formula	symmetry	system	functional	remark	result
niobium arsenide	I41md, No. 109	unsupported (001) film with a thickness of 1.18 nm, made, 8-atomic-layer asymmetric slab, ordered O adsorption on the Nb-terminated top side at 8.3 × 10¹⁴ atoms/cm², 300 K, conduction along the high-conductance in-plane <100> axis	PBEsol on rescaled r2SCAN geometries	not checked against measurements	ballistic conductance per unit width 5.30 G₀/nm; ballistic conductance per unit cross-sectional area 0.351 ×10¹⁵ S/m²; ballistic G/A as a fraction of the bulk value 6.47; electrical conductivity normalized to the bulk value for the same constant relaxation time 5.95; ballistic conductance ratio G/G_clean (same crystallographic direction) 0.961
hydroxylated α-Al2O3(0001) with 15.3 bridging OH/nm², after adsorption of 0.7 HF/nm²	-	A = 1.37 nm² per surface cell	rev-vdW-DF2//r2SCAN+rVV10	a rebuilt layer, which a real surface needn't reach	E_vac(modified) − E_vac(unmodified), each relative to the potential deep in the slab 0.07 eV
reaction Rh(cod)(Cp)* → Rh(cod)* + (Cp)* on Rh(111) precovered with 3.8 NH per nm²	-	1.57 nm² cell, cod: 1,5-cyclooctadiene	harmonic transition-state theory on r2SCAN+rVV10//rev-vdW-DF2	the same calculation in rev-vdW-DF2 missed its lab check on clean surfaces' barriers; only an estimate, as no saddle converged; the slab's lower magnetic state isn't used; may be too fast, as any rise to the separated fragments isn't counted	200 °C forward rate constant, log10(k/s⁻¹) 5.5; 300 °C forward rate constant, log10(k/s⁻¹) 6.7; 400 °C forward rate constant, log10(k/s⁻¹) 7.6
amorphous In-Ga-Zn oxide (In:Ga:Zn = 1:1:4)	-	O atom (neighbours Zn at 1.92 Å (which has 4 O), Zn at 1.95 Å (4 O), In at 2.15 Å (6 O); 2.3 Å from the defect) at an O vacancy (charge +2; the missing O was bonded to 2 In, 1 Ga and 1 Zn; nearest metals In at 1.9 Å, Zn at 2.0 Å, Ga at 2.4 Å, In at 2.6 Å and Zn at 3.2 Å), 1 eV broadening, energy scale calibrated to ZnO's measured peak	LAK with a full core hole on r2SCAN geometries	such values missed their lab check; a learned potential made the glass	O K-edge absorption onset at a cross section of 0.25 Mb 531.34 eV; center of mass of the O K-edge XAS spectrum between 528 and 548 eV 538.26 eV; position of the 1st of 3 absorption peaks at the O K edge 532.8 eV; energy of the 2nd of 3 maxima in the oxygen K-edge X-ray absorption spectrum 541.8 eV; E_peak (O K-edge absorption, peak 3 of 3) 546.9 eV
clean (100)-oriented TiN surface	-	reaction [C2H5S]* + MoO2Cl2 → Cl* + [C2H5S]MoO2Cl at a full inhibitor layer of ethanethiol (bound by EtSH → C2H5S* + ½ H2; 5.0 per nm²), surface cell area 1.78 nm², p = 10 Pa	transition-state theory on rev-vdW-DF2//r2SCAN+rVV10	not checked against measurements; an upper limit; with estimated vibrations	decadic logarithm of the reaction probability per incident molecule at 400 °C 0.0
Ni3Si	Pm-3m	Si on Ni's site	PBEsol + dilute-defect thermodynamics with r2SCAN vibrations	not checked against measurements; uses lower magnetic states in which it wasn't relaxed	log10 of the equilibrium defect concentration per lattice site at 400 °C in the stoichiometric crystal -8.4; log10 ceq (per lattice site) at 400 °C, Ni-rich by 0.2 at.% -14.1; log10 ceq (per lattice site) at 400 °C, Si-rich by 0.2 at.% -2.7
wz-Al0.75Sc0.25N with a cation-site La concentration of 8.33%	-	(0001)-oriented film at +1% biaxial strain, single Al32Sc12La4N48 special quasirandom structure	PBEsol	the same calculation in r2SCAN+rVV10 missed its lab check	electromechanical coupling factor kt² 20.3 %
Al(CH3CH(CH2)CH3)Cp adsorbed on Al-terminated Al3Ti(110)	-	-	rev-vdW-DF2	some starts fell apart, so it may be short-lived	net Bader charge of the adsorbate -0.47 e; ΔWF on adsorption, 1.87 nm² per adsorbate -0.27 eV; highest adsorbate normal-mode frequency (harmonic approximation) 3133 cm^-1
the aqueous cleavage of the Ge-Ge bond of GeH(GeH3)F-GeH3 (a cluster model of germanium) by water	-	3 further explicit waters, in pure water, associative path	r2SCAN-D4/SMD//B3LYP-D4	this method missed its lab check; in ωB97M-V/SMD it lies below a neighboring minimum, so is no barrier from that side	TS3 free energy referenced to the free reactants (H transfer, 25 °C) 117.8 kJ/mol
Zn at the Σ3 (111)[1-10] symmetric tilt grain boundary (coherent twin) in fcc Cu	-	substituting for Cu, 3.01 solute atoms per nm²	PBEsol + Landauer transport	the same calculation in r2SCAN missed its lab check on pure metals' clean boundaries; the solute hardly binds there; the solute's site lies off the boundary plane; may not be converged	impurity-induced excess boundary resistance (resistance × area) 0.0019 fΩ m²; Sharvin-corrected specific resistance 0.0285 fΩ m²; mean reflection coefficient for electrons 3.08 %; G/A (Landauer) 1.080 ×10¹⁵ S/m²
ruthenium aluminide	Pm-3m, No. 221	[011]-oriented step edge on the aluminum-terminated (100) face, vicinal (5 -1 1), 10.5 Å terraces, step height one layer, no reconstruction, stoichiometric, lowest-energy PBEsol edge termination at mid-range μ, minimum edge CN = 6 on Al, for Ru with CN = 10 within 3.09 Å	PBEsol	-	displacement u⊥ from the bulk lattice site (normal to the vicinal plane, positive outwards) -0.03 Å; average bond length change relative to bulk -1.9 %; centre of the occupied d band (εd − EF) -2.12 eV
surface-bound C2H4 on (10-11)-oriented hexagonal MoSi2 with silicon termination	-	-	detailed balance with unit sticking on rev-vdW-DF2	this method missed its lab check on binding energies	log10 of the desorption rate constant in s⁻¹ at 200 °C 2.4; log10 of the desorption rate constant in s⁻¹ at 300 °C 4.9; log10 of the desorption rate constant in s⁻¹ at 400 °C 6.7
Ge(110) surface with H termination	-	reaction GeH4(g) + H* → GeH3* + H2(g) (exchange with a surface group; the molecule's Ge atom gives one of its own H atoms to the leaving group, and takes the surface's) at a surface Ge atom, lateral cell area of 1.36 nm²	ωB97M-V//r2SCAN+rVV10	not checked against measurements; the saddle covers only part of the step	activation barrier relative to the adsorbed state 2.24 eV; transition state energy with respect to the isolated reactants 2.06 eV; reverse barrier height with respect to the products in their adsorbed state 2.45 eV; effective energy barrier including the desorption step (largest climb from any state to any later state) 2.24 eV
amorphous HfO2 with 6.7×10¹⁴ OH/cm²	-	reaction O-H* + Hf(NMe2)4 → O-Hf(NMe2)3* + HNMe2 (Hf(NMe2)4 = tetrakis(dimethylamido)hafnium) at a full inhibitor layer of methanesulfonic acid (bound by MeSO3H + OH* → CH3SO3* + H2O; 4.2 per nm²), less one molecule per cell,, surface cell area 1.19 nm², p = 10 Pa	transition-state theory on r2SCAN+rVV10	not checked against measurements; an unconfirmed saddle; one patch of a glass that a learned potential made; the reference layer relaxed to a lower form; with estimated vibrations	kB T² d ln k/dT for the reaction from the adsorbed state at 250 °C 0.41 eV; base-10 logarithm of the Arrhenius A factor for reaction from the adsorbed precursor state in s⁻¹ at 250 °C 7.9; lg(k/s⁻¹) for the reaction starting from the adsorbed state, 250 °C 3.9; log10 of the rate constant of the reverse reaction in s⁻¹ at 250 °C 12.5; decadic logarithm of the reaction probability per incident molecule at 250 °C -7.6
solid Ga2(mmp)2Cl4	-	crystalline molecular solid, P21/c symmetry, primitive-cell Z = 2	r2SCAN-D4//rev-vdW-DF2	the same calculation in rev-vdW-DF2 missed its lab check on differences between like compounds; melting and decomposition are ignored; this method overstates metal-organics' vapor pressures, on average over tenfold	log10 of the vapor pressure in Pa at 25 °C -5.0; log10 of the vapor pressure in Pa at 150 °C 1.7; log10 of the vapor pressure in Pa at 200 °C 3.4; log10 of the vapor pressure in Pa at 250 °C 4.7; T_subl at p_sat = 1 Torr 435 K
brookite TiO2 with 2 Ga substituting for Ti and 1 O vacancy per 8 formula units	-	energetically preferred among sampled configurations, mechanically free	PBEsol	the same calculation in r2SCAN+rVV10 missed its lab check; these methods wrongly put other TiO2 phases below rutile; the brookite cell's phonons weren't tested	total energy referenced to the rutile polymorph -41.9 meV per formula unit
InGaZnO4 (amorphous)	-	13 O atoms (those within 4 Å of the defect) at an O vacancy (charge 0; the missing O was bonded to 1 In and 2 Zn; nearest metals Zn at 1.9 Å, In at 1.9 Å, Zn at 2.3 Å, Ga at 2.8 Å and Ga at 3.0 Å)	r2SCAN	not checked against measurements; a learned potential made the glass	initial-state ⟨EB(defect) − EB(no defect)⟩ for the O 1s level of the same atoms 0.05 eV
gaseous BH2(NHMe)	-	-	PBE0-D3(BJ)	-	permanent electric dipole moment 2.03 D; E(HOMO) -7.89 eV; calculated HOMO-LUMO energy gap 7.72 eV; zero-point energy (ZPE) 201.6 kJ/mol; molar entropy under standard conditions of pressure, 298 K 268 J/(mol K); harmonic frequency of the mode with the highest IR intensity 2649 cm^-1
one Mn atom on substrate-free monolayer 1H-WSe2 with one vacant W site	-	adsorbed from below	r2SCAN+rVV10	-	QTAIM charge of Mn 0.98 e; Hirshfeld magnetic moment of Mn 2.89 μB; total spin moment of the cell 1 μB; shortest Mn–Se distance d_min 2.43 Å; shortest Mn–W distance d_min 3.20 Å
gallium arsenide	-	substitutional fluorine impurity at the arsenic site (FAs), 1×10²⁰ cm⁻³ defects in the +2 charge state, F displaced from the lattice site on relaxation, without phonon–carrier scattering	r2SCAN + T-matrix and Boltzmann transport	this method missed its lab check on dopants that give free carriers; the defect's scattering is probably a little low	mean phonon-defect scattering rate at 0.5 THz (force-constant perturbation only) 0.19 ns⁻¹; mean phonon-defect scattering rate at 1 THz (force-constant perturbation only) 4.6 ns⁻¹; mean phonon-defect scattering rate at 1.5 THz (force-constant perturbation only) 63 ns⁻¹; mean phonon-defect scattering rate at 2 THz (force-constant perturbation only) 93 ns⁻¹; mean phonon-defect scattering rate at 3 THz (force-constant perturbation only) 75 ns⁻¹; mean phonon-defect scattering rate at 4 THz (force-constant perturbation only) 97 ns⁻¹
α-cristobalite SiO2(101) with 4.9 single silanols per nm²	-	band of the torsion of OH bonded to Si (mixed with the bend of HfH bonded to five C, N and O; the lower in wavenumber of 2 such; one mode per cell) at the reacting site after the step O-Hf(C5H5)(NMe2)2* → O-HfH(C5H5)(NMe2)* + MeN=CH2 (earlier: HfCp(NMe2)3 binds at O-H and loses NMe2 as HNMe2), 1.6 nm² cell	r2SCAN+rVV10	not checked against measurements; the product may have lower forms; less sure, as it couples to atoms that were held	absolute IR intensity A per cell (E-field perpendicular to the surface) 15 km/mol
O diffusion in bulk fcc Al	-	-	RPBE	the same calculation in r2SCAN missed its lab check	migration barrier of the interstitial O 1.01 eV
clean W(110)	-	reaction AlMe2(OiPr) → AlC4H10O* + CH3* (AlMe2(OiPr) = isopropoxodimethylaluminium) at a full inhibitor layer of (dimethylamino)trimethylsilane (bound by SiMe3(NMe2) → SiC5H14N* + ½ H2; 2.0 per nm²), slab cell with a surface area of 1.48 nm²	r2SCAN+rVV10	not checked against measurements; other bonds change too	E(adsorbed products) − E(separated reactants) -1.69 eV
the reaction MoOCl4(g) + 3 HCOOH(g) → Mo(s) + 3 CO2(g) + 4 HCl(g) + H2O(g)	-	-	RPBE//rev-vdW-DF2	this method missed its lab check, putting depositions too far uphill	ΔEel for the reaction 0.33 eV; thermodynamic driving force as ΔG of reaction at 200 °C, each gas at 1 bar -2.46 eV; thermodynamic driving force as ΔG of reaction at 300 °C, each gas at 1 bar -2.96 eV; thermodynamic driving force as ΔG of reaction at 400 °C, each gas at 1 bar -3.46 eV